Computed values

We ran HSE on manganese replacing gallium complexed with indium replacing gallium in GaN (charge +1, spin 3/2, about C1 symmetry, nucleus: Mn with 4 N at 1.86 to 1.93 Å, part of the defect and with the most spin) (remark: transition-metal guests' couplings missed their lab check; the orbital term is left out, and may be large) and found that its lowest-magnitude ⁵⁵Mn principal HFCC A_ii is -44.7 MHz, its manganese-55 hyperfine tensor eigenvalue with the second-largest absolute value is -76.4 MHz, its A(⁵⁵Mn) principal value of largest magnitude is -131 MHz and its ⁵⁵Mn A_iso (core-polarisation contribution) is -253 MHz.